Calculated properties

When a surface Hf atom (bonded to 5 O and N, and to Cl of the adsorbate; 1.2 Å below the adsorbate-free surface's top heavy atom) beside intact adsorbed BCl3 on aminated (001) surface of monoclinic HfO₂ with 3.8 bridging NH₂ and 3.8 bridging OH groups per nm² (θ = 0.95 nm⁻²) is calculated with r2SCAN ΔSCF on r2SCAN+rVV10 geometries (remark: its lab check passed, but had no case like this; the surface is metastable, as it has a lower form; its calibration, in a metal, may not carry over; less sure for a transition metal in a compound), the BE(Hf 4f7/2) relative to E_vac of the surface prior to adsorption (single-line experimental calibration) is 21.06 eV.